Calculated properties

HSE06 predicts that rhombohedral bismuth(III) telluride in R-3m has a minimum vertical separation between the two lowest conduction bands near the CBM (HSE06, up to 5 eV) of 0.72 eV.
r2SCAN+rVV10 gives the (110) surface of Na6O(PO4)Cl in F-43m an ionization energy of 3.8 eV.